DFT results

AlScTe2 (P-6m2, hexagonal), 2 + 2 superlattice; DFT (r2SCAN); ΔE_f: -0.76 eV atom⁻¹
WCo (Pmma); DFT (r2SCAN); average volume per atom: 12.9 A^3/atom